r²SCAN+rVV10 run on rhombohedral As3Co4Sb9 (R3), (10-11) facet, no spin (remark: may be polar) finished: surface energy per unit area = 1.2 J/m^2
r²SCAN+rVV10 run on CsNdCuTe3 (P21/m), (001) surface finished: surface energy per unit area = 0.3 J/m^2
r2SCAN meta-GGA run on chalcopyrite Sb2SiZn, (101) facet (remark: may be polar) finished: surface energy per unit area = 0.7 J/m^2
r2SCAN meta-GGA run on rock-salt CNb, (100) facet finished: surface energy per unit area = 1.5 J/m^2 [measured: CNb (Fm-3m): mean surface energy = 2.35 J/m²]
r²SCAN+rVV10 run on KTaSe3 (P63/mmc), (11-21) surface finished: surface energy per unit area = 0.5 J/m^2
r²SCAN+rVV10 run on tetragonal Au2Cd2Cs (I4/mmm), (103) facet finished: surface energy per unit area = 0.5 J/m^2
r²SCAN+rVV10 run on tetragonal F3H4NZn (P-4m2), (112) facet finished: surface energy per unit area = 0.6 J/m^2
r²SCAN+rVV10 run on RbSbTeSe (P1), (1-10) surface (remark: may be polar) finished: surface energy per unit area = 0.3 J/m^2
r2SCAN meta-GGA run on rhombohedral FeO6OsPb2 (R3), (02-21) facet finished: surface energy per unit area = 0.9 J/m^2
r2SCAN meta-GGA run on cubic ScZn3 (Pm-3m), (211) facet finished: surface energy per unit area = 1.2 J/m^2
r2SCAN meta-GGA run on LiSrCuSiS4 (Pc), (010) surface finished: surface energy per unit area = 0.3 J/m^2
r²SCAN+rVV10 run on Ta5AlSb2 (I4/mcm), (101) surface finished: surface energy per unit area = 1.9 J/m^2
r2SCAN meta-GGA run on monoclinic F2Mo3O6 (P2/m), (001) facet (remark: perhaps lowered by a distortion) finished: surface energy per unit area = 0.5 J/m^2
r²SCAN+rVV10 run on orthorhombic Cd3MgTe4 (Amm2), (124) facet finished: surface energy per unit area = 0.4 J/m^2
r2SCAN meta-GGA run on TiAg7Cd3Al3B4 (P3m1), (0001) surface finished: surface energy per unit area = 0.8 J/m^2
r²SCAN+rVV10 run on tetragonal AuCs2H2I (P4/mmm), (112) facet finished: surface energy per unit area = 0.2 J/m^2
r2SCAN meta-GGA run on tetragonal Cs8O19Ta6 (I4/m), (101) facet finished: surface energy per unit area = 0.3 J/m^2
r²SCAN+rVV10 run on LiY6Al3Se14 (P3), (20-21) surface finished: surface energy per unit area = 0.8 J/m^2
r2SCAN meta-GGA run on Tc2Os3C (P63/mmc), (20-23) surface finished: surface energy per unit area = 2.9 J/m^2
r²SCAN+rVV10 run on monoclinic DyS2 (P21/c), (11-2) facet finished: surface energy per unit area = 0.8 J/m^2
r²SCAN+rVV10 run on monoclinic Cl5Hg2Tl (P21/m), (010) facet finished: surface energy per unit area = 0.2 J/m^2
r²SCAN+rVV10 run on triclinic Cu3In6SiTe13Tl (P1), (001) facet finished: surface energy per unit area = 0.4 J/m^2
r2SCAN meta-GGA run on orthorhombic Br2OSr2 (Ibam), (130) facet finished: surface energy per unit area = 0.4 J/m^2
r²SCAN+rVV10 run on Ga3P2Se (P-3m1), (0001) surface finished: surface energy per unit area = 0.1 J/m^2
r2SCAN meta-GGA run on Li3SrN3 (P1), (021) surface (remark: may be polar) finished: surface energy per unit area = 0.7 J/m^2
r2SCAN meta-GGA run on orthorhombic STe3Zn4 (Pmc21), (110) facet finished: surface energy per unit area = 0.3 J/m^2
r²SCAN+rVV10 run on monoclinic As4BeCd (Pc), (001) facet finished: surface energy per unit area = 0.6 J/m^2
r2SCAN meta-GGA run on rhombohedral CuGeIr3NaSb2SnTa3 (R3m), (0001) facet (remark: may be polar) finished: surface energy per unit area = 0.6 J/m^2
r2SCAN meta-GGA run on cubic AuNa (Fm-3m), (311) facet (remark: may be polar) finished: surface energy per unit area = 0.4 J/m^2
r2SCAN meta-GGA run on rhombohedral La2S2Si2Sr (R-3m), (10-17) facet finished: surface energy per unit area = 0.6 J/m^2
r2SCAN meta-GGA run on antifluorite Be2Si, (110) facet finished: surface energy per unit area = 0.9 J/m^2
r2SCAN meta-GGA run on triclinic Ba7K2O16 (P-1), (1-10) facet finished: surface energy per unit area = 0.4 J/m^2